Calculated properties

Task: estimate the rev-vdW-DF2 result for clean Si-Co-Si trilayer-terminated CoSi2(111) with adsorbed SiF2 (associative (non-dissociative) adsorption at 0.91 nm⁻²).
Answer: shortest bond from adsorbate Si to surface Co 2.17 Å

Q: What does DD-r2SCAN give for Cr_Si in alpha-quartz silica (energetically preferred configuration in each charge state) (remark: the supercell may bias an open shell's anisotropy; not checked against measurements)?
A: The lowest principal value of the elastic dipole (positive if it expands the crystal) (charge +1, Fermi level at the valence band top) is -1.1 eV, the middle principal value of the elastic dipole (positive if it expands the crystal) (charge +1, Fermi level at the valence band top) is -0.9 eV and the highest principal value of the elastic dipole (positive if it expands the crystal) (charge +1, Fermi level at the valence band top) is 1.0 eV.

Q: What does rev-vdW-DF2 with HSE06 band edges give for C_i in 2H-molybdenum disulfide (chemical potentials referenced to the elemental phases) (remark: a lower state may be missing; not checked against measurements)?
A: The formation energy with Fermi level in mid gap is 3.47 eV and the most stable charge with Fermi level in mid gap is -1 e.

Q: What does rev-vdW-DF2 give for chlorine transfer from adsorbed SiCl2 to the Si-terminated (10-11) surface of hexagonal MoSi2 to form adsorbed SiCl (remark: not checked against measurements)?
A: The reaction energy (each species adsorbed separately) is -0.46 eV.

Task: estimate the optB86b-vdW result for an antiparallel bilayer of SnS2 in AbC AcB stacking (at +2% biaxial strain, sites lettered from the bottom, anions in capitals) (remark: not checked against measurements; sensitive to the choice of valence shells).
Answer: interlayer spacing between the facing atomic planes 2.892 Å

Task: estimate the rev-vdW-DF2//r2SCAN+rVV10 result for the reaction SiMe3(NMe2) → SiMe3* + NMe2* (SiMe3(NMe2) = (dimethylamino)trimethylsilane) on amorphous Al2O3 with 7.2 OH per nm² (1.11 nm² cell) (remark: r2SCAN+rVV10 missed its lab check on barriers; one patch of a glass that a learned potential made; the slab has a lower form).
Answer: activation barrier (from the adsorbed state) 1.33 eV and transition-state energy (relative to the separated reactants) 0.29 eV

Task: estimate the r2SCAN ΔSCF on r2SCAN+rVV10 geometries result for an N atom (in C2H6N; bonded to 2 C, and to 2 Ru of the surface) of the adsorbed product of the step Hf(NMe2)4 → Hf(NMe2)3* + NMe2* on O-precovered Ru(0001) (0.25 ML, hcp sites, 2×2) (surface concentration Γ = 0.99 nm⁻²) (remark: not checked against measurements; the product may have lower forms).
Answer: core-level N 1s binding-energy shift (relative to N bonded to 2 C and Hf in gaseous Hf(NMe2)4, after adding the adsorbate-free surface's work function) 0.80 eV, initial-state part of the N 1s shift (relative to N bonded to 2 C and Hf in gaseous Hf(NMe2)4, after adding the adsorbate-free surface's work function) 3.58 eV and final-state (screening) part of the N 1s shift (relative to N bonded to 2 C and Hf in gaseous Hf(NMe2)4, after adding the adsorbate-free surface's work function) -2.78 eV

Q: What does r2SCAN+rVV10 give for a C atom (bonded to H, O and C, and to Mo of the surface) of intact adsorbed benzaldehyde on bare Mo(110) (coverage 0.89 per nm²)?
A: The bond length C-H is 1.11 Å, the bond length C-O is 1.36 Å, the bond length C-C is 1.45 Å, the bond length C-Mo (to the surface) is 2.35 Å and the height above the adsorbate-free surface's top heavy atom is 2.0 Å.

Task: estimate the HISS result for an O dangling bond (backed by two Hf) with F in place of the O near the interface of amorphous HfO2 on monolayer WSe2 (1.5 Å into the amorphous HfO2 from interface 1) (remark: one site in one model; shallow levels aren't counted).
Answer: stable charge across the gap of monolayer WSe2 0.00 e

Task: estimate the r2SCAN-D4/SMD//B3LYP-D4 result for the aqueous oxidation of the Si-Si bond of SiH(GeH3)2-SiH3 (a cluster model of SiGe) by peracetic acid (single-step oxidation in 1 M etchant, 3 extra water molecules treated explicitly) (remark: this method missed its lab check).
Answer: Gibbs energy of the reactant complex relative to the separated reactants (25 °C) 25.0 kJ/mol, Gibbs energy of the transition state relative to the separated reactants (2 Si-O bonds form, Si-Si breaks, O-O breaks and 2 H transfers, 25 °C) 74.1 kJ/mol and Gibbs energy of the product complex relative to the separated reactants (25 °C) -441.5 kJ/mol

Task: estimate the HSE06 at r2SCAN's lattice result for C on N's site in beta-Si3N4 (P63/m) (charge +1, C3 symmetry, atom: the defect's C, with 1 N and 3 Si as neighbours).
Answer: single-atom (Einstein) wavenumber (stiffest axis, with all other atoms held) 814 cm-1

Task: estimate the PBEsol on rescaled r2SCAN geometries result for an unsupported nanowire of diameter 0.86 nm with its axis along [010], made of orthorhombic platinum silicide (Pnma, no. 62) (14-atom Pt7Si7 repeat unit, axial transport at 300 K) (remark: not checked against measurements; partly reconstructed from the ideal cut).
Answer: ballistic conductance 3.29 G₀, ballistic conductance per cross-sectional area 0.440 ×10¹⁵ S/m², ratio to the bulk's ballistic conductance per area 1.01 and ratio to the bulk's conductivity (at the same constant relaxation time) 0.607

Q: What does DFT-r2SCAN give for a zb-GaN supercell with Zn substituted at 12.5% of the cation positions and 4.17% of the N positions emptied to compensate (0 GPa, Ga42Zn6N46 quasirandom supercell, single configuration) (remark: not checked against measurements)?
A: The lattice constant a is 4.528 Å.

Task: estimate the rev-vdW-DF2 result for a cluster of 5 Cu atoms on Si(111) with each top Si atom bonded to one CH3 (most favorable adsorption geometry found, cluster unreacted with the surface) (remark: the same calculation in r2SCAN+rVV10 missed its lab check; may include a change of the surface itself).
Answer: energy per atom relative to the bulk metal 1.79 eV, binding energy per atom against free atoms (positive if bound) 1.81 eV and energy to split into adsorbed clusters of 3 and 2 atoms 1.96 eV

Task: estimate the HSE06 on r2SCAN geometries result for a Ga atom (bonded to 5 O; 3.53 Å from the defect) at an O vacancy holding one H (charge -1; as H on metal; the missing O was bonded to 2 Ga and 1 Zn; nearest metals In at 2.0 Å, In at 2.1 Å, In at 2.4 Å, Ga at 2.8 Å and Ga at 3.5 Å) in amorphous InGaZnO4 (a-InGaZnO4) (remark: such values missed their lab check; a learned potential made the glass; it may ionize in a larger cell; metals trap two of the electrons, and in HSE06 such forms are almost never as stable as charge +1).
Answer: quadrupole coupling C_Q of ⁷¹Ga 30.8 MHz

Q: What does rev-vdW-DF2 give for solid C4H14N2Si2 (SMILES CN(C)N1[SiH2]CC[SiH2]1) (molecular crystal in the P21/c structure, primitive cell of 4 formula units)?
A: The mean Si-N bond length is 1.751 Å, the mean Si-C bond length is 1.891 Å, the shortest intermolecular Si-H contact is 3.01 Å, the shortest intermolecular Si-N contact is 3.59 Å and the shortest intermolecular H-H contact is 2.24 Å.